Computed values

SCAN predicts that L12 TaCo₃ (+1.5% (001) biaxial strain, out-of-plane dimension fixed) has a density of states within about 0.2 eV of the Fermi level of 0.662 states/eV per atom, a mean Fermi velocity of 2.998 10⁵ m/s, an energy relative to the unstrained cell of 10.04 meV/atom and a mean in-plane stress, positive in tension of 8.825 GPa.

r²SCAN+rVV10 predicts that orthorhombic La₂PtCu₃ intermetallic (Pmm2) has a density of states within about 0.4 eV of the Fermi level of 0.604 states/eV per atom.

PBEsol gives orthorhombic magnesium mercury zinc telluride MgHgZnTe₃ (Pmm2) a lowest optical phonon at the zone centre (negative if imaginary) of 21.75 cm⁻¹.

r2SCAN predicts that Ti2PtPdGa2 (P-6m2) (at 16 GPa) has a density of states within about 0.2 eV of the Fermi level of 0.526 states/eV per atom.

MS-PBEl gives Sn2Si2CGe3 (Amm2) (at 4 GPa) a density of states within about 0.2 eV of the Fermi level of 0.122 states/eV per atom.

r²SCAN+D3(BJ) predicts that InAl3Se4 (P63mc) has a density of 4.091 g/cm³, a mean distance to the nearest neighbour of 2.496 Å, a lattice constant a of 3.805 Å, a lattice constant c of 33.14 Å and a mean distance from the Se site to its 3 nearest neighbours of 2.496 Å.

AM05 gives Ba4Hg (I4/m) (remark: doubtful: it includes the strain energy of another functional's geometry) a formation energy of -0.22 eV per atom.

PET-OMAD-S (machine-learned potential) gives hcp Ca (P6₃/mmc) (remark: without LO-TO splitting) a highest zone-center phonon of 155 cm⁻¹.

PBEsol predicts that tetragonal Hf₃Fe₂Ni intermetallic (P4/mmm) (+2% [100] uniaxial strain) has a volume of 15.2 Å³ per atom.

BEEF-vdW predicts that hexagonal MoPtS₂Se₂ (P-6m2) (remark: doubtful: it relaxed to a cell whose proportions differ from the given one's by over 8%) has a lowest optical phonon at the zone centre (negative if imaginary) of -53.45 cm⁻¹.

HSE06 predicts that monoclinic BaSi₄O₉ (C2) has a calculated smallest direct gap of 6.207 eV.

PBEsol predicts that tetragonal SrCa₂Ga₃ intermetallic (P4/mmm) (remark: doubtful) has a density of states within about 0.2 eV of the Fermi level of 0.566 states/eV per atom.

HSE06 gives trigonal NiCu₃In₂ intermetallic (P-3m1) a calculated band gap of 0.00 eV.

r2SCAN gives HfRuCoGa (F-43m) a formation energy of -0.55 eV per atom.

MACE-MPA-0 (machine-learned potential) gives Heusler NbCo₂Al (Fm-3m) ((001) biaxial strain, ε = -0.8%) an energy relative to the unstrained cell of 0.676 meV/atom and a mean in-plane stress, positive in tension of -0.985 GPa.

As measured, BeSe (adamantine, F-43m) at ambient pressure has a band gap of 4.3 eV (300 K). DSH gives zincblende BeSe (F-43m) (pressurized to 20 GPa) a calculated band gap of 3.54 eV.

PET-OMAD-S (machine-learned potential) predicts that orthorhombic Ge₈SiC (Imm2) ((001) biaxial strain, ε = -2.4%) has an energy relative to the unstrained cell of 10.18 meV/atom and a mean in-plane stress, positive in tension of -3.510 GPa.

MACE-MPA-0 (machine-learned potential) gives monoclinic Au₄AgIn intermetallic (C2/m) a formation energy of -0.10 eV per atom.

LDA gives Ba2Cu3P (Pmm2) (remark: doubtful: it includes the strain energy of another functional's geometry) a formation energy of -0.30 eV per atom.

AM05 predicts that Ti3Zn2Ge (P4/mmm) has a density of states within about 0.2 eV of the Fermi level of 0.964 states/eV per atom and a largest spin moment on one atom of 0.002 μB.

TM gives Sc2SeO (R-3m) a density of states within about 0.4 eV of the Fermi level of 0.332 states/eV per atom.

LC-ωPBE gives LaInS2 (P63/mmc) a calculated band gap of 6.12 eV.

PBEsol predicts that monoclinic zinc hafnium oxide Zn₂HfO₄ (C2/m) has a mean electronic relative permittivity of 4.258 and a long-wavelength refractive index (mean over directions) of 2.064.

revM06 predicts that cubic barium aluminum bismuth oxide Ba₂AlBiO₆ (Fm-3m) (at the lattice parameters of Ba₂ScBiO₆) has a calculated band gap of 2.32 eV.